SiH2(NMe2)2 adsorbed on bare NiAl(110), coverage 1.08 × 10¹⁴ cm⁻², molecular state
functional: r2SCAN+rVV10
deformation energy of the surface: 0.49 eV
deformation energy of the adsorbate: 1.74 eV
interaction energy of the deformed adsorbate and surface: -4.38 eV
nonlocal dispersion term of the adsorption energy: -0.65 eV